DFT (LDA) gives Sc3BrCl2I6 (space group Cm, No. 8) (remark: doubtful) a harmonic average of the effective mass of holes over crystal directions of 1.756 mₑ.
r2SCAN-L gives cesium lithium aluminum chloride (Cs2LiAlCl6) (space group P-3m1, No. 164) a harmonic average of the effective mass of holes over crystal directions of 2.176 mₑ.
DFT-PBEsol predicts that K2ScBO4 (space group I-4, No. 82) has a harmonic average of the effective mass of holes over crystal directions of 2.089 mₑ, a modulus of rigidity (Hill average) of 14.70 GPa, a polycrystalline Young's modulus (Hill) of 41.31 GPa, a second-order elastic constant C11 of 134.4 GPa and a second-order elastic constant C12 of 42.29 GPa.
DFT-PBEsol gives Cs2Sr2PAs (space group P4mm, No. 99) a harmonic average of the effective mass of holes over crystal directions of 0.925 mₑ, a modulus of rigidity (Hill average) of 8.62 GPa, a polycrystalline Young's modulus (Hill) of 22.58 GPa, a second-order elastic constant C11 of 37.89 GPa and a second-order elastic constant C12 of 6.10 GPa.